Computed values

Formula & Space group & Functional & Atomic volume [Å³ per atom] \\
\hline
SnBa$_{3}$S$_{4}$O & No. 160 & PBEsol+U & 29.4 \\